* intermetallic ScTiCu₄Ga₂ (space group P4/mmm): r2SCAN EFG asymmetry parameter η at the Cu site 0.85, magnitude of C_Q(Cu) 1.52 MHz, highest pure quadrupole resonance frequency of copper 0.847 MHz
* titanium niobium nitride Ti₂NbN (space group R-3m): r2SCAN EFG asymmetry parameter η at the N site 0.00, magnitude of C_Q(N) 0.077 MHz, highest pure quadrupole resonance frequency of nitrogen 0.057 MHz
* rubidium sodium magnesium hydride Rb₂NaMg₂H₇ (space group I4/mmm): r2SCAN EFG asymmetry parameter η at the Mg site 0.00, magnitude of C_Q(Mg) 4.31 MHz, highest pure quadrupole resonance frequency of magnesium 1.29 MHz
* skutterudite Ru₄SrSb₁₂: r2SCAN EFG asymmetry parameter η at the Sb site 0.51, magnitude of C_Q(Sb) 239 MHz, highest pure quadrupole resonance frequency of antimony 68.4 MHz
* SrLiTeI (space group R-3m): r²SCAN+rVV10 EFG asymmetry parameter η at the Te site 0.00, iodine electric field gradient (V_zz) -0.43 ×10²¹ V/m², EFG asymmetry parameter η at the I site 0.00, magnitude of C_Q(I) 7.22 MHz, highest pure quadrupole resonance frequency of iodine 2.17 MHz
* ordered Mg₀.₇₅Cd₀.₂₅S (space group P-43m): r2SCAN EFG asymmetry parameter η at the S site 0.00, magnitude of C_Q(S) 5.22 MHz, highest pure quadrupole resonance frequency of sulfur 2.61 MHz
* Ca₃AsCl₃ (space group Pm-3m): r²SCAN+rVV10 EFG asymmetry parameter η at the Cl site 0.00, magnitude of C_Q(Cl) 10.0 MHz, highest pure quadrupole resonance frequency of chlorine 5.01 MHz
* silver antimony selenide (space group I4₁/amd): r2SCAN EFG asymmetry parameter η at the Ag site 0.00, selenium electric field gradient (V_zz) 18.5 ×10²¹ V/m², EFG asymmetry parameter η at the Se site 0.62